(011̄2)-oriented CrTl₂LiF₆ surface [R3̄m, rhombohedral]; r2SCAN meta-GGA; E_surf: 0.26 J/m^2
TiTe3O8 [Ia-3]; HSE06+D3; calculated VBM–CBM gap: 4.14 eV
NaPb2Mn2V3O12 [C2/c]; r2SCAN+U; magnetization M: 0.00 μB/atom
HgIn2Te3Se [P3m1]; HSE06 hybrid DFT; calculated VBM–CBM gap: 0.00 eV
Ir₅SiB₂ [I4/mcm, tetragonal]; DFT (PBEsol); density: 17.65 g/cm³; formation energy with respect to competing phases: 300 meV/atom; density of states at the Fermi energy: 0.64 per eV per atom
ThPa2Te2 [I4/mmm], (107) surface; r2SCAN+rVV10; E_surf: 1.00 J/m^2
Sr3SnI2 [C2/c]; r2SCAN+rVV10; magnetization M: 0.00 μB/atom
BaCsSb [P6₃/mmc, hexagonal]; r2SCAN meta-GGA; magnetization M: 0.00 μB/atom